RPBE//rev-vdW-DF2 predicts that H2 on O-precovered Ru(0001) (7.9 O/nm²) (1.02 nm² cell) (remark: the same calculation in rev-vdW-DF2 missed its lab check on clean surfaces) has an adsorption energy E_ads (negative = bound) of -0.12 eV. scalar-relativistic CCSD(T) predicts that an isolated neutral Al–V atom pair (lowest electronic state found, relative to the separate atoms) (remark: not checked against measurements) has a pair potential V(r) at r = 0.45 Å of 878.1 eV, a pair potential V(r) at r = 0.5 Å of 647.3 eV, a pair potential V(r) at r = 0.6 Å of 381.5 eV, a pair potential V(r) at r = 0.7 Å of 245.3 eV, a pair potential V(r) at r = 0.8 Å of 163.6 eV and a pair potential V(r) at r = 0.9 Å of 106.6 eV. r2SCAN+rVV10 predicts that reconstructed hydroxylated hexagonal La2O3(0001) (OH-terminated) with 7.5 OH/nm² replaced by Br (1.20 nm² cell) (remark: a rebuilt layer, which a real surface needn't reach) has an average Bader charge, before surface modification, on surface La atoms that receive 2 added Br of 2.13 e, an avg. Bader partial charge, surface La carrying 2 added Br, after modification of 2.07 e, an average initial length of the La–O back bonds left unbroken by the modification, for surface La atoms that bond to 2 added Br of 2.481 Å and a mean La–O back-bond length after modification, intact back bonds of surface La bonded to 2 added Br of 2.370 Å. ωB97X-V predicts that the exit-channel complex of the gas-phase WF6 + Si(OSiH3)3 → WF5 + SiF(OSiH3)3 reaction (doublet; second reactant: a molecular model of an E′ centre, which is a threefold Si with an unpaired electron; surface modeled: silica) has a W-F bond length (bond that breaks during the reaction) of 4.64 Å, a W-F Mayer bond order (bond broken by the reaction) of 0.00, a r_Si–F (bond formed during the reaction) of 1.58 Å and a Si-F Mayer bond order (bond formed by the reaction) of 1.21. rev-vdW-DF2 gives HCOOH(ads) → CHOH(ads) + O(ads) on the W(110) surface (remark: not checked against measurements) a ΔE_rxn (species adsorbed separately) of -1.23 eV. B3LYP-D4/C-PCM predicts that the second transition state in the aqueous cleavage of the Si-Si bond of SiH(GeH3)(SiH3)-SiH3 (a cluster model of SiGe) by HF (3 further explicit waters, etchant at 1 mol/L, associative path; at this point: Si-Si breaks and H transfer) has a r(Si–Si_leaving) of 3.341 Å and a magnitude of the imaginary wavenumber of 337 cm-1. PBEsol predicts that planar-constrained hexagonal h-Al0.75Sc0.25N with 8.33% of the cations replaced by Ga (stress-free, one quasi-random Al32Sc12Ga4N48 cell) (remark: not checked against measurements) has an energy difference from the wurtzite phase, E − E_wurtzite of 101.5 meV per formula unit. r2SCAN-D4//ωB97X-D3(BJ) predicts that the ZrFCl + F⁺ + 2e⁻ channel in the electron ionization of gas-phase ZrF2Cl (remark: not checked against measurements) has an E_th (thermochemical, 0 K) of 24.41 eV. ωB97M-V//ωB97X-D3(BJ) gives gaseous SiH2Ph (name: dihydrido(phenyl)silicon) a ΔE for cation relaxation from the neutral equilibrium structure of -0.77 eV and an energy of the optimised anion relative to the vertically formed anion of -0.44 eV. RPBE//r2SCAN+rVV10 predicts that the reaction O-Hf(OEt)3* → O-Hf(OH)(OEt)2* + CH2=CH2 (alkene elimination; following O-H* + Hf(OEt)4 → O-Hf(OEt)3* + EtOH; the grafted Hf is bonded to one O and one OH of the surface) on α-cristobalite SiO2(101) with 4.9 Q3 silanols (single Si-OH) per nm² (1.63 nm² cell) (remark: not checked against measurements) has an E_a from an intermediate of 2.04 eV and an E_a,rev (from adsorbed products) of 1.12 eV. transition-state theory on HSE06-D3(BJ)//r2SCAN+rVV10 predicts that the reaction N-H* + Ru(tmm)(CO)3 → N-Ru(CO)3(tmm·H)* (with one of the surface's NH2 pulled off it and onto the Ru in the product's settled form, so that the unit has no bond to the surface; Ru(tmm)(CO)3 = tricarbonyl(trimethylenemethane)ruthenium) on AlN(0001), with NH2 on three in four of the top Al atoms and NH3 on the rest (1.00 nm² cell, gas at 10 Pa) (remark: r2SCAN+rVV10 missed its lab check on sticking probabilities; a lower path may exist; a product has no bond to the surface, and might desorb; other bonds change too; the polar slab has an unscreened field; the product can fall back, so it assumes a further step that takes 1 s; with estimated vibrations) has a log10 of the net rate per site in s⁻¹ at 150 °C, ignoring competing reactions of -31.6, a log10 of the net rate per site in s⁻¹ at 250 °C, ignoring competing reactions of -28.1, a log10 of the net rate per site in s⁻¹ at 350 °C, ignoring competing reactions of -25.6 and a log10 of the net rate per site in s⁻¹ at 450 °C, ignoring competing reactions of -23.8. LAK on r2SCAN geometries gives an O atom (bonded to 2 Ga and 1 Zn at 1.84 to 1.99 Å) in amorphous InGaZnO4 (cooled at 270 K/ps) (defect-free, quenched sample 5) (remark: such values missed their lab check; a learned potential made the glass) an oxygen-17 quadrupolar coupling C_Q of 3.99 MHz.